DFT results

SnCaF6 (001) surface (space group Fm-3m), 12.7 Å thick by HSE -> VBM depth below vacuum 10.88 eV
PbCs2BrI3 (001) surface (space group Immm), 9.5 Å thick by HSE -> surface energy γ 0.06 J m⁻²
SrAs2Se4 (space group P1) by GGA-PBEsol -> K0 19 GPa
Pd2Ge (space group P31m) by HSE -> electronic density of states near the Fermi level (within about 0.4 eV) 0.194 states/eV per atom
BiYO2I2 (space group P4mm), sheet, thickness of 2 layers by HSE06+D3 (remark: doubtful) -> electron affinity 4.48 eV
AcCsS2 (11-20) surface (space group R-3m), 11.1 Å thick by HSEsol -> calculated energy band gap 3.03 eV
NiMnCa3O6 (space group R-3c), neutral Mn vacancy (VMn), relative to the pure elements, supercell of 44 atoms by HSE (remark: not the ground state; doubtful: it includes the strain energy of another functional's geometry) -> defect formation energy 11.25 eV
scandium niobate (ScNbO4) (space group Pnc2) by MACE-MPA-0 (machine-learned potential) -> atomic volume 12.1 Å^3/atom
TaMg2N3 (100) surface (space group Cmc21), 10.1 Å thick by TASK -> electron affinity 0.67 eV
NiHfGe2 (100) surface (space group Pmn21), 7.8 Å thick by r²SCAN -> electronic density of states near the Fermi level (within about 0.2 eV) 0.522 states/eV per atom
YGe (space group I41/amd), (001) surface, 21.3 Å film by DFT-LDA -> calculated energy band gap 0.00 eV [experiment: bulk YGe (Cmcm): band gap = 0 eV (metallic, no gap)]
C15 NbCr2 (space group Fd-3m), Cd substituting for Nb, 1 in 8 by vdW-DF-cx -> electronic density of states near the Fermi level (within about 0.4 eV) 0.954 states/eV per atom
Ga2NiCa (110) surface (space group Cmcm), 3.7 Å thick by GGA-PBEsol -> work function φ 3.31 eV
IrY2Si2, (100) film, approximately 13 Å thick, indexed in the ordered unit cell, with Lu on the outermost Y sites by HISS+SOC -> calculated energy band gap 0.00 eV
SnZn8Cu4 (space group C2/m), Cd substitutional on Zn (CdZn) (14-fold site), sublattice concentration 1/16 by GGA-PBEsol -> electronic density of states near the Fermi level (within about 0.4 eV) 0.294 states/eV per atom
Al2Ti3HfC2 (space group P3m1), Mg substitutional on Ti (MgTi) (site 3 of 3), sublattice concentration 1/12 by r2SCAN+SOC -> electronic density of states near the Fermi level (within about 0.4 eV) 0.409 states/eV per atom
HgGeS (11-20) surface (space group P3m1), 8.9 Å thick by DFT-LDA -> VBM depth below vacuum 5.26 eV
AlAuV4C2 (space group P-6m2) by GGA-PBEsol -> heat of formation -0.52 eV per atom
cubic strontium titanate (space group Pm-3m), Ir substitutional on Sr (IrSr), sublattice concentration 1/8 by HSE (remark: doubtful: the cell's symmetry or starting geometry may have kept it from a lower structure) -> lattice constant a 3.887 angstrom, average distance from the dopant site to its 12 nearest neighbors 2.744 angstrom, relative change in mean atomic volume -0.614 %
Ag8TiZr (space group C2/m) by r²SCAN -> K0 110 GPa
Sc8C2BiPb3 (space group Amm2) by r²SCAN -> heat of formation -0.83 eV per atom
SnPbMgS3 (11-20) surface (space group P3m1), 4.0 Å thick by GGA-PBEsol -> electron affinity 2.86 eV
Bi3SbS6 (space group Cmc21) by PET-MAD-S 1.6 (machine-learned potential) (remark: without LO-TO splitting) -> highest-frequency Γ mode without LO–TO splitting 320 cm^-1
NiMo4Ta5 (101) surface (space group P4/mmm), 9.4 Å thick by HSE12s -> calculated energy band gap 0.00 eV